According to RPBE, HI adsorbed at the bare (110) facet of NiAl (coverage 1.08 per nm², intact) (remark: the same calculation in r2SCAN+rVV10 missed its lab check; at best metastable, as a reacted form is lower in r2SCAN+rVV10) has an electronic adsorption energy ΔE_ads, exothermic negative of -0.03 eV.

According to r2SCAN+rVV10//rev-vdW-DF2, the elementary step cyclo[CH(SiCl)CHCHCHCH]* ⟶ cyclo[CH(Si)CHCHCHCH]* + Cl* on the Ni-terminated (100) facet of δ-Ni2Si in the cell setting b < a < c (remark: not checked against measurements) has a reaction energy at infinite separation of the adsorbed species of -0.45 eV.

According to ωB97X-D3(BJ), gaseous YEtCl2 (name: dichloro(ethyl)yttrium) has an Y–C distance (center to ligand) of 2.286 Å, an Y–Cl distance (center to ligand) of 2.461 Å, a bond angle ∠(C–Y–Cl) of 116 deg and a θ(Cl–Y–Cl) of 128 deg.

According to r2SCAN+rVV10, the reaction N-[C3H7Cl2Si]* + HfCl4 → N-HfCl3* + [C3H7Cl2Si]Cl at a full inhibitor layer of trichloro(propyl)silane (bound by Si(nPr)Cl3 + H* → SiC3H7Cl2* + HCl; 2.6 per nm²), less one molecule per cell, on a-Si3N4 with 4.3 NH2/nm² and 4.3 NH/nm² (1.16 nm² cell) (remark: an unconfirmed saddle; one patch of a glass that a learned potential made; the slab has a lower form) has a d_TS(Si–Cl), reacting atoms of 2.15 Å, a d_TS(Hf–N), reacting atoms of 2.22 Å, a d_TS(Si–N), reacting atoms of 2.17 Å and a d_TS(Hf–Cl), reacting atoms of 3.37 Å.

At the LAK on r2SCAN geometries level, an O atom (bonded to 2 In and 2 Ga at 2.06 to 2.42 Å) in InGaZnO4 in the amorphous phase (defect-free, quenched sample 1) (remark: such values missed their lab check; a learned potential made the glass) shows a ¹⁷O C_Q of 3.25 MHz.

At the rev-vdW-DF2 level, the reaction AlH(N(CH3)2)2* → Al(N(CH3)2)2* + H* on Al-terminated Al3Ta(110) (remark: this method missed its lab check; no saddle was found on the path; the top lies below the separated reactants or products) shows a maximum energy along the proposed reaction path, relative to the adsorbed reactant of 0.72 eV and an E_a,app along the proposed path (gas-phase reactant as reference) of -2.31 eV.

According to HSE06 on r2SCAN geometries, an O atom (bonded to 1 In and 2 Zn; to 1 In and 3 Zn without the defect; 2.78 Å from the defect) at interstitial H (charge -1; as H on metal; nearest metals Zn at 1.7 Å, Zn at 1.8 Å, In at 2.6 Å, In at 2.9 Å and Ga at 3.0 Å) in In-Ga-Zn oxide (amorphous, 5:1:6 metal atomic ratio) (remark: such values missed their lab check; a learned potential made the glass; usually not the lowest form at this charge; the sign means little, as η is near 1) has a ¹⁷O C_Q of 5.25 MHz.

At the HSE06 (relaxed in HSE06) level, O-vacancy defect in a-In-Ga-Zn-O of metal composition In:Ga:Zn = 1:2:1 (atomic) (171-atom sample no. 7, Fermi level at the conduction band minimum, against ½O2) (remark: a learned potential made the glass; not checked against measurements) shows a minimum formation energy among the sites for charge +2 of 2.26 eV and a minimum formation energy among the sites for charge 0 of 2.50 eV.